methylated a-SiO$_{2}$ representing SiOCH, with surface densities of 2.8 nm⁻² for Si-CH$_{3}$ and 1.4 nm⁻² for OH, reaction [C2H3O2]* + Ru(acac)3 → acac* + [C2H3O2]Ru(acac)2 (Ru(acac)3 = tris(acetylacetonato)ruthenium) at a full inhibitor layer of acetic acid (bound by AcOH + OH* → C2H3O2* + H2O; 0.7 per nm²), at a gas pressure of 10 Pa, in a 1.45 nm² simulation cell by transition-state theory on HSE06-D3(BJ)//r2SCAN+rVV10 (remark: not checked against measurements; a higher saddle may lie on the way; an unconfirmed saddle; crowded by its periodic images; one patch of a glass that a learned potential made; the by-product is still bonded; the slab may have a lower form; with estimated vibrations) → log10 of the net turnover frequency in s⁻¹ at 150 °C, neglecting competing reactions -23.3, log10 of the net turnover frequency in s⁻¹ at 250 °C, neglecting competing reactions -19.8, log10 of the net turnover frequency in s⁻¹ at 350 °C, neglecting competing reactions -17.4
amorphous Al$_{2}$O$_{3}$ surface bearing 7.2 OH groups per nm², reaction O-[C3H9Si]* + GaCl3 → O-GaCl2* + [C3H9Si]Cl at a full inhibitor layer of (dimethylamino)trimethylsilane (bound by SiMe3(NMe2) + H* → SiC3H9* + C2H7N; 2.7 per nm²), less one molecule per cell,, at a gas pressure of 10 Pa, in a 1.11 nm² simulation cell by transition-state theory on HSE06-D3(BJ)//r2SCAN+rVV10 (remark: not checked against measurements; one patch of a glass that a learned potential made; the slab has a lower form; with estimated vibrations) → log10 of the net turnover frequency in s⁻¹ at 150 °C, neglecting competing reactions -12.1, log10 of the net turnover frequency in s⁻¹ at 250 °C, neglecting competing reactions -7.3, log10 of the net turnover frequency in s⁻¹ at 350 °C, neglecting competing reactions -4.0
clean W(110), reaction Ta(NtBu)(NMe2)3 → Ta(NtBu)(NMe2)2* + NMe2* (Ta(NtBu)(NMe2)3 = (tert-butylimido)tris(dimethylamido)tantalum) at a full inhibitor layer of (dimethylamino)trimethylsilane (bound by SiMe3(NMe2) → SiC5H14N* + ½ H2; 2.0 per nm²), less one molecule per cell,, at a gas pressure of 10 Pa, in a 1.48 nm² simulation cell by transition-state theory on r2SCAN+rVV10 (remark: not checked against measurements; the product can fall back, so it assumes a further step that takes 1 s; with estimated vibrations) → log10 of the net turnover frequency in s⁻¹ at 150 °C, neglecting competing reactions 0.3, log10 of the net turnover frequency in s⁻¹ at 250 °C, neglecting competing reactions 0.4, log10 of the net turnover frequency in s⁻¹ at 350 °C, neglecting competing reactions -0.8
amorphous HfO2 with 6.7 OH per nm², reaction C2H2N3* + H* → triazole at a full inhibitor layer of 1,2,4-triazole (bound by triazole + OH* → C2H2N3* + H2O; 4.2 per nm²), 1.19 nm² cell by transition-state theory on optB88-vdW//r2SCAN+rVV10 (remark: r2SCAN+rVV10 missed its lab check on layers' densities and losses; one patch of a glass that a learned potential made; other bonds change too; the loss may only thin the layer) → log10 of the net turnover frequency in s⁻¹ at 150 °C, neglecting competing reactions -1.7, log10 of the net turnover frequency in s⁻¹ at 250 °C, neglecting competing reactions 2.1, log10 of the net turnover frequency in s⁻¹ at 350 °C, neglecting competing reactions 4.5, log10 of the net turnover frequency in s⁻¹ at 450 °C, neglecting competing reactions 6.2
bare Ru(0001), reaction Ru(EtCp)2 → C14H17Ru* + H* (by C-H scission; Ru(EtCp)2 = bis(ethylcyclopentadienyl)ruthenium) at a full inhibitor layer of chlorotrimethylsilane (bound by SiMe3Cl → SiC3H8Cl* + ½ H2; 1.9 per nm²), 1.57 nm² cell, gas at 10 Pa by transition-state theory on optB88-vdW//r2SCAN+rVV10 (remark: not checked against measurements; an unconfirmed saddle; assumes that the H is carried off; other bonds change too; the inhibitors move aside, over an unknown barrier; with estimated vibrations) → log10 of the net turnover frequency in s⁻¹ at 150 °C, neglecting competing reactions 4.2, log10 of the net turnover frequency in s⁻¹ at 250 °C, neglecting competing reactions 4.1, log10 of the net turnover frequency in s⁻¹ at 350 °C, neglecting competing reactions 4.1
bare Cu(111), reaction Hf(NMe2)4 → Hf(NMe2)3* + NMe2* (Hf(NMe2)4 = tetrakis(dimethylamido)hafnium) at a full inhibitor layer of butylphosphonic acid (bound by BuPO3H2 → PC4H10O3* + ½ H2; 5.4 per nm²), less one molecule per cell,, 1.48 nm² cell, gas at 10 Pa by transition-state theory on optB88-vdW//r2SCAN+rVV10 (remark: not checked against measurements; a surface atom is drawn up, over an unknown barrier; from a constrained structure, not a true saddle; the final products' energy is unknown; the inhibitors move aside, over an unknown barrier; the reference layer relaxed to a lower form; with estimated vibrations) → log10 of the net turnover frequency in s⁻¹ at 150 °C, neglecting competing reactions -36.8, log10 of the net turnover frequency in s⁻¹ at 250 °C, neglecting competing reactions -30.8, log10 of the net turnover frequency in s⁻¹ at 350 °C, neglecting competing reactions -26.7
amorphous TiO$_{2}$ surface bearing 4.1 OH groups per nm², reaction O-H* + Ru(tmm)(CO)3 → O-Ru(CO)3(tmm·H)* (Ru(tmm)(CO)3 = tricarbonyl(trimethylenemethane)ruthenium) at a full inhibitor layer of butylphosphonic acid (bound by BuPO3H2 + OH* → PC4H10O3* + H2O; 3.4 per nm²), at a gas pressure of 10 Pa, in a 1.46 nm² simulation cell by transition-state theory on ωB97M-V//r2SCAN+rVV10 (remark: not checked against measurements; from a constrained structure, not a true saddle; one patch of a glass that a learned potential made; the final products' energy is unknown; with estimated vibrations) → log10 of the net turnover frequency in s⁻¹ at 150 °C, neglecting competing reactions -66.1, log10 of the net turnover frequency in s⁻¹ at 250 °C, neglecting competing reactions -53.6, log10 of the net turnover frequency in s⁻¹ at 350 °C, neglecting competing reactions -45.2
amorphous Si$_{3}$N$_{4}$ surface with 4.3 NH$_{2}$ nm⁻² and 4.3 NH nm⁻², reaction N-H* + Ru(tmm)(CO)3 → N-Ru(CO)3(tmm·H)* (Ru(tmm)(CO)3 = tricarbonyl(trimethylenemethane)ruthenium) at a full inhibitor layer of acetic acid (bound by AcOH + NH2* → C2H3O2* + NH3; 4.3 per nm²), at a gas pressure of 10 Pa, in a 1.16 nm² simulation cell by transition-state theory on rev-vdW-DF2//r2SCAN+rVV10 (remark: not checked against measurements; its edge-sharing tetrahedra may be unusually reactive; one patch of a glass that a learned potential made; other bonds change too; the product can fall back, so it assumes a further step that takes 1 s; the slab has a lower form; with estimated vibrations) → log10 of the net turnover frequency in s⁻¹ at 150 °C, neglecting competing reactions -27.4, log10 of the net turnover frequency in s⁻¹ at 250 °C, neglecting competing reactions -24.8, log10 of the net turnover frequency in s⁻¹ at 350 °C, neglecting competing reactions -22.9
clean (100) surface of TiN, reaction Mo(MeCp)(CO)2(NO) → O* + C8H7MoNO2* (Mo(MeCp)(CO)2(NO) = dicarbonyl(methylcyclopentadienyl)(nitrosyl)molybdenum) at a full inhibitor layer of butanethiol (bound by BuSH → C4H9S* + ½ H2; 5.6 per nm²), at a gas pressure of 10 Pa, in a 1.78 nm² simulation cell by transition-state theory on r2SCAN+rVV10 (remark: not checked against measurements; a structure isn't fully relaxed; from a constrained structure, not a true saddle; the final products' energy is unknown; the inhibitors move aside, over an unknown barrier; the reference layer relaxed to a lower form; the top may be a constrained point on the way into the layer; with estimated vibrations) → log10 of the net turnover frequency in s⁻¹ at 150 °C, neglecting competing reactions -69.3, log10 of the net turnover frequency in s⁻¹ at 250 °C, neglecting competing reactions -56.7, log10 of the net turnover frequency in s⁻¹ at 350 °C, neglecting competing reactions -48.2
clean Mo(110), reaction MoCl5 → MoCl4* + Cl* at a full inhibitor layer of (dimethylamino)trimethylsilane (bound by SiMe3(NMe2) → SiC5H14N* + ½ H2; 2.0 per nm²), at a gas pressure of 10 Pa, in a 1.54 nm² simulation cell by transition-state theory on rev-vdW-DF2//r2SCAN+rVV10 (remark: not checked against measurements; from a constrained structure, not a true saddle; the inhibitors move aside, over an unknown barrier; with estimated vibrations) → log10 of the net turnover frequency in s⁻¹ at 250 °C, neglecting competing reactions 4.1, log10 of the net turnover frequency in s⁻¹ at 400 °C, neglecting competing reactions 4.1, log10 of the net turnover frequency in s⁻¹ at 550 °C, neglecting competing reactions 4.0
amorphous MoO3 with 4.1 OH per nm² (a model of molybdenum's native oxide), reaction O-H* + Ru(dmpd)2 → O-Ru(dmpd)* + Hdmpd (Ru(dmpd)2 = bis(2,4-dimethylpentadienyl)ruthenium), 1.46 nm² cell, gas at 10 Pa by transition-state theory on optB88-vdW//r2SCAN+rVV10 (remark: r2SCAN+rVV10 missed its lab check on sticking probabilities; a structure isn't fully relaxed; an upper limit; from a constrained structure, not a true saddle; includes a surface proton's move; its electronic state is in doubt; one patch of a glass that a learned potential made; with estimated vibrations) → log10 of the net turnover frequency in s⁻¹ at 150 °C, neglecting competing reactions -5.6, log10 of the net turnover frequency in s⁻¹ at 250 °C, neglecting competing reactions -2.8, log10 of the net turnover frequency in s⁻¹ at 350 °C, neglecting competing reactions -3.0, log10 of the net turnover frequency in s⁻¹ at 450 °C, neglecting competing reactions -3.3
Cu$_{2}$O(100) slab with 5.6 bridge-bonded OH per nm² (native Cu oxide model), reaction Ru(EtCp)2 → C14H17Ru* + H* (by C-H scission, and then H2O leaves to the gas; Ru(EtCp)2 = bis(ethylcyclopentadienyl)ruthenium) at a full inhibitor layer of ethanol (bound by EtOH + OH* → C2H5O* + H2O; 5.6 per nm²), less one molecule per cell,, at a gas pressure of 10 Pa, in a 1.43 nm² simulation cell by transition-state theory on optB88-vdW//r2SCAN+rVV10 (remark: not checked against measurements; from a constrained structure, not a true saddle; the highest top is that of the by-product's leaving; with estimated vibrations) → log10 of the net turnover frequency in s⁻¹ at 150 °C, neglecting competing reactions -12.1, log10 of the net turnover frequency in s⁻¹ at 250 °C, neglecting competing reactions -9.9, log10 of the net turnover frequency in s⁻¹ at 350 °C, neglecting competing reactions -8.3